MnGa2 (P4/mmm), (100) surface
functional: r²SCAN
remark: on (100), next to Mn
DFT-r2SCAN energy of side-by-side H2 dissociation products: -0.67 eV

Mg2Pd5Tl (Pbam), (201) surface
functional: r²SCAN
remark: on (201), next to Mg and Pd
DFT-r2SCAN energy of side-by-side H2 dissociation products: -0.83 eV

CaSiSr (Pnma), (001) face
functional: r²SCAN
remark: on (001), next to Ca, Si and Sr
DFT-r2SCAN energy of side-by-side H2 dissociation products: -1.16 eV

MgZn2Zr (P4/mmm), (100) face
functional: r²SCAN
remark: on the ZrZn side of (100), next to Zn and Zr
DFT-r2SCAN energy of side-by-side H2 dissociation products: -1.57 eV

AuIn4Pt2 (R-3m), (0001) face
functional: r²SCAN
remark: on (0001), next to In and Pt
DFT-r2SCAN energy of side-by-side H2 dissociation products: 0.07 eV

AsGaSc2 (Cmcm), (100) face
functional: r²SCAN
remark: on (100), next to Sc
DFT-r2SCAN energy of side-by-side H2 dissociation products: -2.36 eV

Mg2AlCr3S8 (R-3m), (01-12) surface
functional: r²SCAN
remark: on (01−12), next to Cr and S
DFT-r2SCAN energy of side-by-side H2 dissociation products: 0.76 eV

O4RuTi (Cmmm), (010) face
functional: r²SCAN
remark: on (010), next to O
DFT-r2SCAN energy of side-by-side H2 dissociation products: -1.81 eV

CoFeMn2 (F-43m), (110) face
functional: r²SCAN
remark: on (110), nearest to Co
DFT-r2SCAN energy of side-by-side H2 dissociation products: -1.11 eV

stannite-type copper magnesium tin sulfide, (110) face
functional: r²SCAN
remark: on (110), next to Cu, Mg and S
DFT-r2SCAN energy of side-by-side H2 dissociation products: -0.04 eV

BrK2N3 (P4/mbm), (102) face
functional: r²SCAN
remark: on (102), next to N
DFT-r2SCAN energy of side-by-side H2 dissociation products: 0.07 eV

Al2Ni6Y3 (Im-3m), (110) face
functional: r²SCAN
remark: on the YNiAl side of (110), next to Ni and Y
DFT-r2SCAN energy of side-by-side H2 dissociation products: -1.67 eV

Cu2GeSTe3Zn (Cm), (010) face
functional: r²SCAN
remark: on (010), next to Cu, Te and Zn
DFT-r2SCAN energy of side-by-side H2 dissociation products: 0.49 eV

Mg7Tm (Cmcm), (010) face
functional: r²SCAN
remark: on (010), next to Mg
DFT-r2SCAN energy of side-by-side H2 dissociation products: 0.07 eV

FeCo2B (Pnma), (110) surface
functional: r²SCAN
remark: on (110), next to Co and Fe
DFT-r2SCAN energy of side-by-side H2 dissociation products: -0.65 eV

CaZnSi (P-6m2), (10-11) surface
functional: r²SCAN
remark: on the Zn side of (10−11), next to Ca, Si and Zn
DFT-r2SCAN energy of side-by-side H2 dissociation products: -0.81 eV

AgGeNa (Pnma), (010) face
functional: r²SCAN
remark: on (010), next to Ag, Ge and Na
DFT-r2SCAN energy of side-by-side H2 dissociation products: -0.08 eV

Ga2MgSc (Amm2), (001) face
functional: r²SCAN
remark: on the Sc side of (001), next to Ga and Sc
DFT-r2SCAN energy of side-by-side H2 dissociation products: -0.08 eV

Al5Co4Si (P3m1), (0001) face
functional: r²SCAN
remark: on the first side of (0001), nearest to Al and Co
DFT-r2SCAN energy of side-by-side H2 dissociation products: -0.74 eV

FeGa2Zr6 (P-62m), (11-20) face
functional: r²SCAN
remark: on the first side of (11−20), next to Fe and Zr
DFT-r2SCAN energy of side-by-side H2 dissociation products: -1.73 eV

Sc9Al3N2 (P-3m1), (0001) surface
functional: r²SCAN
remark: on (0001), next to Al and Sc
DFT-r2SCAN energy of side-by-side H2 dissociation products: -1.67 eV

IrMgO4 (P2/c), (010) face
functional: r²SCAN
remark: on (010), next to O
DFT-r2SCAN energy of side-by-side H2 dissociation products: -3.20 eV

GaGeSr (P63/mmc), (10-14) face
functional: r²SCAN
remark: on (10−14), next to Ga, Ge and Sr
DFT-r2SCAN energy of side-by-side H2 dissociation products: -0.32 eV

Y2(SeO4)3 (Pbcn), (100) surface
functional: r²SCAN
remark: on (100), next to O
DFT-r2SCAN energy of side-by-side H2 dissociation products: -3.29 eV

B6Nb5 (Cmmm), (010) face
functional: r²SCAN
remark: on the first side of (010), next to Nb
DFT-r2SCAN energy of side-by-side H2 dissociation products: -2.13 eV

Mg8Zr (I4/mmm), (110) surface
functional: r²SCAN
remark: on (110), next to Mg
DFT-r2SCAN energy of side-by-side H2 dissociation products: -0.17 eV

Ni4PdPt3 (P4/mmm), (112) surface
functional: r²SCAN
remark: on (112), next to Ni, Pd and Pt
DFT-r2SCAN energy of side-by-side H2 dissociation products: -1.00 eV

GeHfTa (Pnma), (210) face
functional: r²SCAN
remark: on (210), next to Hf and Ta
DFT-r2SCAN energy of side-by-side H2 dissociation products: -2.23 eV

Li2Mn4N3 (P21/c), (100) face
functional: r²SCAN
remark: on the Mn side of (100), next to Mn
DFT-r2SCAN energy of side-by-side H2 dissociation products: -0.46 eV

HgNi2Y6 (Immm), (100) face
functional: r²SCAN
remark: on (100), next to Hg and Y
DFT-r2SCAN energy of side-by-side H2 dissociation products: -0.78 eV

CEr2O (C2/c), (24-1) face
functional: r²SCAN
remark: on (24−1), next to C and Er
DFT-r2SCAN energy of side-by-side H2 dissociation products: -0.80 eV

C2HfTa3 (P-3m1), (0001) face
functional: r²SCAN
remark: on (0001), next to Hf and Ta
DFT-r2SCAN energy of side-by-side H2 dissociation products: -2.87 eV